Computed values

formula	case	functional	remark	adiabatic ionisation potential (AIP) [eV]
gaseous NbCl4(OtBu)	name: (tert-butoxo)tetrachloroniobium	PBE0-D3(BJ)//ωB97X-D3(BJ)	not checked against measurements; the ion is at best metastable	9.27
gaseous Co(EtCp)(OH)	name: (ethylcyclopentadienyl)(hydroxo)cobalt	PBE0-D3(BJ)//ωB97X-D3(BJ)	not checked against measurements; a ground state's spin is unsure	7.62